| Compound | Space group | System | Theory | Remark | Result |
|---|---|---|---|---|---|
| CdZnGe2P4 | I-4 | - | ensemble Monte Carlo (on r2SCAN's valleys corrected by HSE06) | - | drift velocity of electrons in an electric field of 100 kV/cm 0.72 10⁷ cm/s |
| CuAu-ordered GaInP2 | - | - | ensemble Monte Carlo (on r2SCAN's valleys corrected by HSE06) | - | drift velocity of electrons in an electric field of 100 kV/cm 0.97 10⁷ cm/s |
| Ca2YAsSe2 | Immm | bands: hse06, direction: fastest, kelvin: 300, field: 100, length: 50 | ensemble Monte Carlo (on r2SCAN's valleys corrected by HSE06) | - | drift velocity of electrons in an electric field of 100 kV/cm 1.13 10⁷ cm/s; average energy per electron in an electric field of 100 kV/cm 0.315 eV; electron v_avg from x = 0 to 50 nm under an applied field of 100 kV/cm 1.06 10⁷ cm/s; electron mobility parallel to the electric field (Monte Carlo) 150 cm²/Vs |
| Cd3Li2GeTe3Se2S | Cm, no. 8 | - | ensemble Monte Carlo (on r2SCAN's valleys corrected by HSE06) | with couplings borrowed from higher states | drift velocity of electrons in an electric field of 100 kV/cm 0.16 10⁷ cm/s |
| Be2Zn3S5 | P2_1, no. 4 | - | ensemble Monte Carlo (on r2SCAN's valleys corrected by HSE06) | - | drift velocity of electrons in an electric field of 100 kV/cm 1.18 10⁷ cm/s |
| HP3-silicon(IV) sulfide | - | - | ensemble Monte Carlo (on r2SCAN's valleys corrected by HSE06) | - | drift velocity of electrons in an electric field of 100 kV/cm 1.10 10⁷ cm/s |
| BeSiSe3 | Cc, no. 9 | bands: hse06, direction: fastest, kelvin: 300, field: 100, length: 50 | ensemble Monte Carlo (on r2SCAN's valleys corrected by HSE06) | with couplings borrowed from higher states | drift velocity of electrons in an electric field of 100 kV/cm 1.45 10⁷ cm/s; average energy per electron in an electric field of 100 kV/cm 0.072 eV; electron v_avg from x = 0 to 50 nm under an applied field of 100 kV/cm 1.39 10⁷ cm/s; electron mobility parallel to the electric field (Monte Carlo) 280 cm²/Vs |
| InAsSe | Pnma, no. 62 | - | ensemble Monte Carlo (on r2SCAN's valleys corrected by HSE06) | - | drift velocity of electrons in an electric field of 100 kV/cm 0.71 10⁷ cm/s |
| InLiP2 | P-42_1m, no. 113 | - | ensemble Monte Carlo (on r2SCAN's valleys corrected by HSE06) | - | drift velocity of electrons in an electric field of 100 kV/cm 0.88 10⁷ cm/s |
| ScCd4KTe6 | P-3m1, no. 164 | bands: hse06, direction: fastest, kelvin: 300, field: 100, length: 50 | ensemble Monte Carlo (on r2SCAN's valleys corrected by HSE06) | - | drift velocity of electrons in an electric field of 100 kV/cm 0.31 10⁷ cm/s; average energy per electron in an electric field of 100 kV/cm 0.056 eV; electron v_avg from x = 0 to 50 nm under an applied field of 100 kV/cm 0.30 10⁷ cm/s; electron mobility parallel to the electric field (Monte Carlo) 36 cm²/Vs |
| Al2CuAgTe4 | I-4, no. 82 | - | ensemble Monte Carlo (on r2SCAN's valleys corrected by HSE06) | - | drift velocity of electrons in an electric field of 100 kV/cm 0.60 10⁷ cm/s |
| GaAlAsP | R3m | - | ensemble Monte Carlo (on r2SCAN's valleys corrected by HSE06) | - | drift velocity of electrons in an electric field of 100 kV/cm 1.06 10⁷ cm/s |